KPdZr2Te6 [R-3]; r²SCAN+rVV10 (remark: the magnetic order is undecided); largest atomic magnetic moment: 0.30 μB; magnetisation μ0M: 0.03 T; Fermi-level spin polarization magnitude: 66 %; energy by which FM order is favored over the best competing order: -0.2 meV per magnetic atom
Na7Pd3Pb5 [P31m]; r2SCAN meta-GGA; largest atomic magnetic moment: 0.05 μB; magnetisation μ0M: 0.01 T; Fermi-level spin polarization magnitude: 4 %; energy by which FM order is favored over the best competing order: 0.7 meV per magnetic atom
KGdZr4S6 [P-3m1]; r2SCAN meta-GGA; largest atomic magnetic moment: 7.02 μB; magnetisation μ0M: 0.00 T; Fermi-level spin polarization magnitude: 0.0 %; energy by which FM order is favored over the best competing order: -8 meV per magnetic atom
CaEu2H6 [P-62m]; r²SCAN+rVV10; largest atomic magnetic moment: 6.58 μB; magnetisation μ0M: 1.44 T; energy by which FM order is favored over the best competing order: 3 meV per magnetic atom
HoCrB4 [Cmmm]; DFT (PBE) (remark: 4f moments left out); largest atomic magnetic moment: 0.93 μB; magnetisation μ0M: 0.00 T; Fermi-level spin polarization magnitude: 0.0 %; energy by which FM order is favored over the best competing order: -44 meV per magnetic atom
GdCoC2 [Amm2]; r²SCAN+rVV10 (remark: the magnetic order is undecided); largest atomic magnetic moment: 6.96 μB; magnetisation μ0M: 1.68 T; Fermi-level spin polarization magnitude: 32 %; energy by which FM order is favored over the best competing order: 1 meV per magnetic atom
GaCrS3 [C2/m]; DFT (PBE); largest atomic magnetic moment: 2.61 μB; magnetisation μ0M: 0.00 T; energy by which FM order is favored over the best competing order: -13 meV per magnetic atom
Fe4Co5Ge3 [I-4m2]; r2SCAN meta-GGA; largest atomic magnetic moment: 3.05 μB; magnetisation μ0M: 1.45 T; Fermi-level spin polarization magnitude: 59 %; energy by which FM order is favored over the best competing order: 118 meV per magnetic atom